RPBE run on O vacancy near the amorphous Al2O3/amorphous SiO2 interface, 5.2 Å into the amorphous Al2O3 from interface 1, total charge 0, reaction: among the atoms of the O vacancy + H2, a step that breaks Al-O, Al-H, Al-H, Al-O, Al-H and Al-O and forms Al-O, Al-O, Al-O and Al-H (remark: one path at one site in one model; a more direct path may be much lower; more than one step, with one saddle converged; not checked against measurements) finished: forward barrier = 1.03 eV
HSE06-D3(BJ)//r2SCAN+rVV10 run on Ge(100)-(2×1), with one H on each dimer atom, etch step I(g) → I (on its neighbour Ge), with the surface's Ge-Ge (the named bond) parted, and Ge-H formed (the first reaction of I• near the Ge-Ge dimer bond of (*Ge)2(*GeH)GeI), 1.28 nm² cell (remark: not checked against measurements; its electronic state is in doubt; without the halogen atom's spin-orbit coupling) finished: reaction energy (from the separated reactants to the product) = -1.21 eV
binary-encounter-Bethe (BEB) theory on G0W0 levels//ωB97X-D3(BJ) run on gaseous SiPhF2, name: difluoro(phenyl)silicon (remark: this method missed its lab check) finished: peak total electron-impact ionization cross section = 18.2 Å²
PBEsol on HSE06 geometries run on diamond cubic Si [Fd-3m], Au on Si's site next to Te on Si's site, charge +1, spin 1, about C3v symmetry (remark: the ground state is unsure) finished: net spin on all the Au atoms = 0.30 electrons, net spin on all the Si atoms = 1.69 electrons, net spin on all the Te atoms = 0.02 electrons
r2SCAN+rVV10 with HSE06 band edges + a hydrogenic model with r2SCAN's band mass run on monoclinic BiSbTe3 [P2/m], Zr dopant on a Sb site (Zr_Sb), alloy with an ordered atomic arrangement (remark: an unsure finite-size correction; spin-orbit coupling matters here, and is left out; less sure for a partly filled d or f shell; this method missed its lab check) finished: transition level above valence band (+1/0) = 0.60 eV, transition level below conduction band (+1/0) = 0.00 eV
r2SCAN+rVV10 run on non-crystalline Nb2O5, reaction Nb-O + NH3 → Nb-NH2 + H-O of one molecule with one Nb-O bond, attack on Nb bonded to 6 O, cleaving one typical 2 Å bond to O that bridges 2 Nb at 148° (remark: a learned potential made the glass; the attacked bond doesn't fully break) finished: calculated gap of the cell at Γ (at the transition state) = 3.12 eV, calculated gap of the cell at Γ (in the product) = 3.08 eV
DFT-r2SCAN run on excess nitrogen atom in a-Ta4N, one periodic cell, energetically preferred site, d(Ta) = 2.08, 2.10, 2.22, 2.31, 2.39, 2.39 Å (remark: a learned potential made the glass) finished: vibrational frequency of N in the fixed host (lowest of three modes) = 298 cm⁻¹, vibrational frequency of N in the fixed host (middle of three modes) = 436 cm⁻¹, vibrational frequency of N in the fixed host (highest of three modes) = 638 cm⁻¹
DFT-HSE06 run on AlN, pair made of a B dopant on an Al site and a vacancy on the N sublattice (B_Al–V_N), total spin moment of 0 μB in the +3 charge state and 1 μB in the +2 charge state finished: mass-weighted displacement ΔQ between the charge states (+3/+2) = 3.04 amu^½ Å, largest displacement of an atom between the charge states (+3/+2) = 0.38 Å
r2SCAN+rVV10 run on amorphous Si3N4 with 4.3 NH2 and 4.3 NH per nm², band of the antisymmetric N-H stretch of hydrogen-bonded NH2 bonded to Si (one mode per cell) at the reacting site after the step N-H* + Hf(NMe2)4 → N-Hf(NMe2)3* + HNMe2, 1.2 nm² cell (remark: such values missed their lab check in r2SCAN+rVV10; one small patch, and a learned potential made the glass; the product may have lower forms) finished: harmonic wavenumber = 3632 cm-1, harmonic wavenumber with D in place of H = 2681 cm-1
r2SCAN on HSE06 geometries run on alpha-Al2O3 [R-3c], Cr dopant on an Al site (Cr_Al), charge -1, spin 2, about C1 symmetry, nucleus: Al with 6 O at 1.86 to 1.99 Å, 3.46 Å from the atom with the most spin (remark: the isotropic part lacks core polarization) finished: isotropic ²⁷Al hyperfine coupling a = 3.13 MHz, axial ²⁷Al hyperfine coupling b (A∥ = a + 2b) = 0.59 MHz
RPBE on r2SCAN geometries run on added Sb atom in a-Ta2N, starting positions at the largest voids, after relaxation, mean over sites (remark: the same calculation in r2SCAN missed its lab check; a learned potential made the glass; other atoms move most in some hops; an estimate, as the glass settled further at some sites; some hops don't start from their lowest state; single hops understate the barrier to diffusion) finished: solution energy at the easiest hop's saddle (against bulk Sb) = 2.73 eV
r2SCAN ΔSCF on r2SCAN+rVV10 geometries run on clean (100) surface of TiN, surface Ti atom (bonded to H and 5 N; level with the adsorbate-free surface's top heavy atom) beside the adsorbed product of the step H2O → OH* + H* (H2O dissociates at a bond to H), adsorbed at a surface density of 0.86 × 10¹⁴ per cm² (remark: its lab check passed, but had no case like this; its calibration, in a metal, may not carry over; the product may have lower forms) finished: core-level Ti 2p3/2 binding energy (from the Fermi level, calibrated to one measured line) = 454.98 eV
DFT-PBEsol run on HfSiO4 [I41/amd], V migration by the interstitial mechanism, path: the lowest for long-range travel along one line, charge +2 (remark: the supercell may bias an open shell's anisotropy; not checked against measurements) finished: slope of the migration barrier with tensile biaxial strain in the (001) plane = -107 meV/%, slope of the migration barrier with tensile strain under uniaxial stress along [100] (minimum over orientations) = -56 meV/%, slope of the migration barrier with tensile strain under uniaxial stress along [100] (maximum over orientations) = -45 meV/%
DFT-r2SCAN run on Pd at the hcp Ru Σ7 (21-30)[0001] symmetric tilt GB, Ru substitutional site, 2.7 Å off the boundary plane, 1 solute/0.61 nm² (remark: this method missed its lab check) finished: segregation energy from a substitutional site in bulk Ru (negative if bound) = -0.36 eV
PBEsol ΔSCF on r2SCAN geometries run on GaN, pair made of an Al dopant on a Ga site and a Li dopant on a Ga site (Al_Ga–Li_Ga), charge -2, atom: Al with 4 N at 1.82 to 1.91 Å, part of the defect (remark: such values missed their lab check, which had only other elements) finished: core-level Al 2p binding-energy shift (relative to Al on Ga's site at charge 0) = -1.00 eV
r2SCAN ΔSCF run on 4H-SiC [P63mc], S on C's site next to a vacancy of C, 4H polytype, charge 0, on the C site with 4 Si at 1.88 to 1.90 Å, atom: Si with 2 C at 2.20 to 2.21 Å, 3 Si at 2.28 to 2.45 Å and 1 S at 2.45 Å, 2.4 Å from the defect (remark: such values missed their lab check; the frozen core may make Si's shifts 10 to 20% too large) finished: core-level Si 2p binding-energy shift (relative to the same site in the perfect crystal) = -0.94 eV, core-level Si 2p binding-energy shift (relative to the mean over Si's sites in the perfect crystal) = -0.95 eV, initial-state part of the Si 2p shift (relative to the same site in the perfect crystal) = -0.36 eV, final-state (screening) part of the Si 2p shift (relative to the same site in the perfect crystal) = -0.58 eV